First-principles data

| crystal | symmetry | system | method | remark | result |
|---|---|---|---|---|---|
| the reaction Al(CH3)Cl* → AlCl* + CH3* on Al-terminated Al3Ta(110) precovered with 9.3 C per nm² | - | 1.4 nm² cell | rev-vdW-DF2 | this method missed its lab check on clean surfaces' barriers; the surface itself rearranges; the layer rearranges into a higher form than its reference, and a lower one may exist; an adsorbed state may be short-lived; the layer has a lower arrangement that the search missed; the search may have missed a lower arrangement of the layer; may include a further rebuilding of the surface; only an estimate, as no saddle converged | activation barrier relative to the adsorbed reactant 0.20 eV |
| COOH adsorbate on Rh(111) with a preadsorbed Me-amd density of 2.5 nm⁻² | - | 1.57 nm² cell, Me-amd: N,N'-dimethylacetamidinate | RPBE//rev-vdW-DF2 | the same calculation in rev-vdW-DF2 missed its lab check on clean surfaces; the clean surface's cell may differ in width | change in adsorption energy relative to the clean surface (positive = weaker binding) 0.10 eV |
| pristine RuO2(110) | - | ordered monolayer of C6H6O (R-OH → RO* + H*, R = phenyl, H* on a surface anion), 2.55 molecules per square nanometre, with 1 in the computational cell | rev-vdW-DF2 | r2SCAN+rVV10's magnetism here may be an artefact; without spin, though the layer may be magnetic | average number of molecule–surface bonds 2 per molecule; adsorbate oxygen to surface ruthenium bond length 2.05 Å; adsorbate carbon to surface ruthenium bond length 2.49 Å |
| bare W(110) | - | C atom (in C8H10O2Ru; bonded to 3 C and Ru; one of 2 alike) of the adsorbed product of the step Ru(dmbd)(CO)3 → Ru(dmbd)(CO)2* + CO* (dmbd = 2,3-dimethylbutadiene), coverage 0.88 per nm² | r2SCAN ΔSCF on r2SCAN+rVV10 geometries | not checked against measurements; the product may have lower forms | initial-state part of the C 1s shift (relative to C bonded to 3 C and Ru in gaseous Ru(dmbd)(CO)3, after adding the adsorbate-free surface's work function) 0.56 eV |
| wurtzite AlN with In on 16.7% of the cation sites and Gd on 16.7% of the cation sites | - | stress-free, one quasi-random Al32In8Gd8N48 cell, uniform polarization reversal through the layered hexagonal structure | DFT-LDA | not checked against measurements | ferroelectric switching energy barrier 247.4 meV per formula unit; E_reversed − E_initial (dopants fixed in place) 0.0 meV per formula unit; switched charge density along c divided by two (Ps) 119.0 μC/cm² |
| amorphous WO3 | - | reaction W-O + H2O → W-OH + H-O of one molecule with one W-O bond, at one 1.83 Å bond picked as typical, with the attacked W bonded to 6 O, and the leaving O to 2 W at an angle of 112° to the bond | r2SCAN on r2SCAN+rVV10 geometries | barely checked against measurements; a learned potential made the glass; other bonds change too; its cells are open ones, with large voids; probably about 0.2 eV too low, to judge by coupled cluster on molecules; the search is unsure in glasses with a metal; includes the molecule's move from another atom, where it may react more easily; the attacked bond doesn't fully break | activation energy relative to the molecule's lowest-energy state next to the bond 1.71 eV |
| cubic cobalt (Co) | No. 225 | kink on the close-packed B-type step (triangular microfacet) on the (111) surface, from the unreconstructed (13 15 7) vicinal surface, kink spacing 8.6 Å, terrace width 7.1 Å | LDA on rescaled PBEsol geometries | the same calculation in r2SCAN+rVV10 missed its lab check | kink energy 287 meV; average thermal kink spacing estimated at 25 °C for non-interacting kinks 8600 nm; average thermal kink spacing estimated at 200 °C for non-interacting kinks 140 nm; average thermal kink spacing estimated at 400 °C for non-interacting kinks 17 nm |
| (0001) GaN capped with Al2O3 | - | Ga atom (bonded to 4 N at 1.84 to 1.98 Å; 3.1 Å from the defect's centre; 4.2 Å into the GaN from the interface at the N face (000-1) of GaN) at a Ga vacancy (charge -3; 4.2 Å into the GaN from the interface at the N face (000-1) of GaN) in a stack | HSE06 ΔSCF | atoms' shifts narrowly missed their lab check; one small model of the interface; the glass has partly ordered | ΔBE (Ga 2p, same atom, with defect minus without) -1.46 eV |
| bare Ge(001)-2×1 surface | - | reaction SnCl2(g) → SnCl2* (addition to dangling bonds; the Sn atom bridges the two sites) at the two atoms of one dimer (bare Ge and bare Ge), 2.56 nm² simulation cell | r2SCAN+rVV10 | one of the step's bonds has already formed | ZPE contribution to the adsorption energy of the precursor state before reaction 0.02 eV |
| amorphous In-Ga-Zn oxide (In:Ga:Zn = 2:1:3) | - | O atom (bonded to 4 Zn; 2.84 Å from the defect) at an O vacancy holding one H (charge -1; as H on metal; the missing O was bonded to 1 In and 2 Zn; nearest metals Zn at 1.2 Å, In at 1.8 Å, Zn at 2.0 Å, Zn at 3.2 Å and Zn at 3.3 Å) | LAK on r2SCAN geometries | such values missed their lab check; a learned potential made the glass; it may ionize in a larger cell; metals trap two of the electrons, and in HSE06 such forms are almost never as stable as charge +1 | C_Q (e²qQ/h) of ¹⁷O 1.26 MHz |
| near-interface Si dangling bond (back bonds: 2 Si, 1 O) in Al2O3 on Si(001) | - | 0.6 Å into the Si from interface 1, the upper (001) face of Si against Al2O3, total charge 0, reaction: Si• + H2S → Si-SH + H | HISS | one path at one site in one model; the bonds that change differ from those named; the released atom ends up bonded, not free; only one step of a longer route, starting from an intermediate; not checked against measurements | apparent reaction barrier measured from the isolated neutral dangling bond and gaseous H2S 1.33 eV; EFS relative to neutral DB + H2S(g) 0.98 eV |
| fluorinated α-Al2O3(0001), with 10.2 F per nm² | - | ligand transfer F* + SiHCl(CH3)2 → H* + SiFCl(CH3)2, which hands H to a top Al atom (originally bonded to 2 O and 2 F), 1.37 nm² cell | transition-state theory on rev-vdW-DF2//r2SCAN+rVV10 | r2SCAN+rVV10 missed its lab check on barriers; the starting site has a lower form | common logarithm of the reaction frequency per free site in s⁻¹ at 150 °C, gas supplied at 1 Torr -4.6; common logarithm of the reaction frequency per free site in s⁻¹ at 250 °C, gas supplied at 1 Torr -3.7; common logarithm of the reaction frequency per free site in s⁻¹ at 350 °C, gas supplied at 1 Torr -3.0; log10 of the unimolecular rate constant in s⁻¹ at 150 °C, adsorbed state to transition state 3.3; log10 of the unimolecular rate constant in s⁻¹ at 250 °C, adsorbed state to transition state 4.9; log10 of the unimolecular rate constant in s⁻¹ at 350 °C, adsorbed state to transition state 5.9 |
| cubic Sc-Al compound ScAl | No. 221 | - | r²SCAN | - | bulk density of states at the Fermi energy 0.358 states/(eV atom) |
| atomic H adsorbed on Al/Cu-terminated θ-CuAl2(101) | - | - | rev-vdW-DF2 | - | d(H_ads–Cu_surf), shortest 1.70 Å; d(H_ads–Al_surf), shortest 1.74 Å |
| reaction [Ir(H2O)6]³⁺ + C2H2N3⁻ ⇌ [Ir(C2H3N3)(OH)(H2O)4]²⁺ + H2O in aqueous solution | - | ligand, in any protonation state: 1,2,4-triazole | ωB97M-V/SMD//B3LYP-D4 with 12 explicit outer waters plus a DLPNO-CCSD(T) correction found without them | the same calculation in ωB97M-V/SMD missed its lab check; the method's mean absolute error on like measurements is 2.3 log units | lg K for complex formation at 25 °C 19.6 |
| wurtzite ZnO | P63mc | Pd on Zn's site, in its lowest form at each charge | DD-r2SCAN | not checked against measurements | minimum principal component of the elastic dipole tensor for q = 0 (positive = expansive) 3.1 eV; middle principal value of the elastic dipole tensor Pij at q = 0 (positive = expands the crystal) 4.2 eV; largest eigenvalue of the defect force-dipole tensor at charge 0 (positive when the defect expands the lattice) 8.6 eV |